DFT results

As2AuCs5 (R-3m) was studied in the study of doping limits (r2SCAN+rVV10, against HSE06's band edges), where its n-type doping limit below the conduction-band bottom equals 0.75 eV.